compound; symmetry; method; remark; result
Zr4RuPt; I422; LDA; -; ΔHf -0.57 eV/atom
K3SeBr; R3c; r2SCAN+rVV10; -; ΔHf -1.48 eV/atom
CsZnSb; P63/mmc; r2SCAN, of the electrons alone, at long wavelengths; -; "double refraction 1.252; refractive index n 3.050"
Ruddlesden-Popper Ba2ZrO4; -; r2SCAN, of the electrons alone, at long wavelengths; -; "double refraction 0.033; refractive index n 2.041"
LiTi4Si4; C2/m; r²SCAN; -; "highest Γ-point phonon frequency without LO–TO splitting 659 cm^-1; minimum optical vibrational frequency 135 cm^-1; RMS phonon frequency 324 cm^-1"
LiSrAs; P63/mmc; r2SCAN+rVV10; without LO-TO splitting; highest-frequency Γ mode without LO–TO splitting 393 cm^-1
cubic perovskite KTO; -; a symmetry test for piezoelectricity; -; "(e31,f²/ε)_max 0.0 GPa; hydrostatic piezoelectric strain constant 0.0 pC/N; maximum shear piezoelectric coefficient 0.0 pC/N; highest piezoelectric coupling k² for thickness-shear vibration 0.0 %"
Rb2H2TeSe; Pm; r2SCAN+rVV10; -; volume 27.1 Å^3/atom
KBeNbO4; Pna21; r²SCAN; -; ΔHf -2.72 eV/atom
In7GeIrO8; F-43m; r²SCAN; -; "theoretical density 7.57 g/cm3; formation energy ΔEcp relative to the most competing phases -25 meV per atom; energy of cohesion 4.50 eV/atom"
Pb5Sb2Te5; P3m1; r2SCAN+rVV10; -; volume 33.7 Å^3/atom
NbOs3; P63/mmc; PBEsol, at 300 K with vibrations; -; finite-temperature volume V at room temperature (DFT-PBEsol, vibrations included) 14.80 Å^3/atom